DFT results

We ran DFT-r2SCAN on Zr substituting for Ti in TiNbCo5Al [P4/mmm] (1 in 4) and found that its density of electronic states g(E) within roughly 0.4 eV on either side of the Fermi level is 0.439 states/eV per atom, its spin polarisation in the vicinity of the Fermi level is -11.64 %, its total spin magnetic moment of the cell is 4.077 Bohr magnetons and its maximum atom-resolved spin moment is 1.248 Bohr magnetons.
We ran DFT-HSE06 on InTlF3 [C2/m] and found that its calculated electronic band gap is 3.07 eV.
When a neutral silicon antisite on the nickel site in Ni3CoSi4 [R3] (32-atom simulation cell) is calculated with DFT-HSE06, the density of electronic states g(E) within roughly 0.4 eV on either side of the Fermi level is 0.265 states/eV per atom.
We ran DFT-PBEsol on a neutral vacancy on the tantalum sublattice in Li3TaO4 (trilithium tantalate) [C2/m] (pure-element reservoirs, 48-atom supercell) and found that its formation energy E_f is 16.41 eV.
We ran SevenNet-l3i5 (machine-learned potential) on nickel on the copper site in CuSc3 [Pnma] (on 1 of 8 sublattice sites) and found that its ΔE_sub is -0.64 eV.
We ran DFT-HSE06 on a Cu2ScCaGe2(11-20) slab [P-3m1] (4.2 Å thick film) and found that its density of electronic states g(E) within roughly 0.2 eV on either side of the Fermi level is 0.392 states/eV per atom.
We ran DFT-r2SCAN on a Co3WTi4(110) slab [P4/mmm] (4.3 Å thick film) and found that its surface energy γ is 2.17 J m⁻².
When ordered Zn0.75Cd0.25O2 [R-3] is calculated with PBEsol+U (remark: doubtful: it includes the strain energy of another functional's geometry), the mixing energy relative to ZnO2 and CdO2 in the Pa-3 structure is 20.61 meV atom⁻¹.
We ran SevenNet-l3i5 (machine-learned potential) on Be2RbF5 [C2] and found that its K0 is 19 GPa.
When indium on the zinc site in ZnTa4C2P [P-6m2] (on 1 of 4 sublattice sites) is calculated with WC, the density of electronic states g(E) within roughly 0.4 eV on either side of the Fermi level is 0.332 states/eV per atom.
We ran DFT-HSE06 on vanadium on the copper site in L12 Cu3Au [Pm-3m] (on 1 of 24 sublattice sites) and found that its density of electronic states g(E) within roughly 0.4 eV on either side of the Fermi level is 0.246 states/eV per atom, its spin polarisation in the vicinity of the Fermi level is 3.07 % and its maximum atom-resolved spin moment is 2.550 Bohr magnetons.
We ran DFT (LDA) on CoMnP6 [C2/m] and found that its density of electronic states g(E) within roughly 0.4 eV on either side of the Fermi level is 0.391 states/eV per atom, its spin polarisation in the vicinity of the Fermi level is -82.01 % and its maximum atom-resolved spin moment is 2.145 Bohr magnetons.
When the (10-10) surface of In2AlPAs2 [P-3m1] (6.7 Å film) is calculated with DFT-HSE06 (remark: doubtful: it includes the strain energy of another functional's geometry), the surface energy γ is 0.34 J m⁻².
When a neutral vacancy on the gallium sublattice in GaRhHfMg [F-43m] (32-atom simulation cell) is calculated with HSEsol, the density of electronic states g(E) within roughly 0.4 eV on either side of the Fermi level is 0.409 states/eV per atom.
We ran optB88-vdW on MoHf2Si2 [P4/mbm] (remark: doubtful: it includes the strain energy of another functional's geometry) and found that its E_f is -0.69 eV/atom.
When the (100) surface of Pb2Sn2SeTe3 [C2/m] (14.5 Å film) is calculated with DFT-r2SCAN, the mean nearest-neighbour (NN) spacing is 2.978 Å, the slab thickness d between the centres of the outermost atoms is 14.86 Å and the minimum interatomic distance is 2.851 Å.
We ran MS0 on a sheet of LuOBr [R-3m] (2 layers) and found that its CBM depth below vacuum is 3.09 eV.
We ran r2SCAN+D3(BJ) on a neutral Hg-on-S antisite (next to 3 Cd and 1 Hg) in Cd7HgS2Se6 [P3m1] (32-atom cell) and found that its calculated widest DOS gap near the Fermi level EF is 1.232 eV and its calculated energy gap between occupied and unoccupied states is 0.000 eV.
When a neutral germanium antisite on the tin site (site 5 of 5) in Sn5Ge9 [Cm] (42-atom simulation cell) is calculated with DFT-PBEsol, the density of electronic states g(E) within roughly 0.4 eV on either side of the Fermi level is 0.084 states/eV per atom.
When phosphorus on the nitrogen site (site 2 of 2) in Ti3Hf2N4 [P-3m1] (on 1 of 16 sublattice sites) is calculated with DFT-PBEsol, the density of electronic states g(E) within roughly 0.4 eV on either side of the Fermi level is 0.483 states/eV per atom.
When the (001) surface of Ti2NbAl9 [Immm] (17.2 Å film) is calculated with r2SCAN+rVV10+SOC (remark: doubtful: it includes the strain energy of another functional's geometry), the surface energy γ is 2.15 J m⁻².
When copper on the nickel site (next to 3 Fe and 9 Ni) in Ni4Co3Fe3 [P3m1] (with 25% copper) is calculated with DFT-r2SCAN, the density of electronic states g(E) within roughly 0.4 eV on either side of the Fermi level is 0.778 states/eV per atom, the spin polarisation in the vicinity of the Fermi level is -65.48 %, the total spin magnetic moment of the cell is 15.13 Bohr magnetons and the maximum atom-resolved spin moment is 2.725 Bohr magnetons.
We ran EAM (force field) on Fe2Pd5Pt [I4/mmm] and found that its mean atomic volume is 13.9 Å3/atom.
When W6Mo2Ta [Imm2] is calculated with DFT-r2SCAN, the E_f is -0.06 eV/atom.
We ran DFT-PBEsol on an AlCoRhRu(11-20) slab [P3m1] (8.2 Å thick film) and found that its WF is 4.43 eV.
When PbMo7Nb4Ti4 [Cmmm] (pair in the middle configuration) is calculated with r2SCAN+SOC (remark: doubtful: it includes the strain energy of another functional's geometry), the energy of the pair relative to the two isolated defects is 0.064 eV.
When an AuLiH2(11-20) slab [R-3m] (4.7 Å thick film) is calculated with optB86b-vdW (remark: doubtful: it includes the strain energy of another functional's geometry), the surface energy γ is 0.52 J m⁻².
We ran DFT (LDA) on the (101) surface of FeIn2S4 [I-42m] (9.9 Å film) and found that its density of electronic states g(E) within roughly 0.2 eV on either side of the Fermi level is 0.438 states/eV per atom, its spin polarisation in the vicinity of the Fermi level is -99.83 % and its maximum atom-resolved spin moment is 2.991 Bohr magnetons.
We ran DFT-HSE06 on a neutral vacancy on the tantalum sublattice (site 2 of 2) in Ta3HfC4 [I4/mmm] (32-atom simulation cell) and found that its density of electronic states g(E) within roughly 0.4 eV on either side of the Fermi level is 0.193 states/eV per atom.
We ran PET-MAD-S 1.6 (machine-learned potential) on PoSe3 [Im-3m] and found that its K0 is 66 GPa.
We ran DFT-r2SCAN on phosphorus on the arsenic site in SnIn2ZnAs4 [I-42m] (on 1 of 16 sublattice sites) and found that its cell length a is 5.977 Å, its cell length c is 11.96 Å, its average distance from the impurity site to the 4 nearest atoms is 2.526 Å and its lattice volume change on a per-atom basis is -0.663 %.
When Al2Pd8Hf [Immm] is calculated with DFT-PBEsol, the mean atomic volume is 15.1 Å3/atom.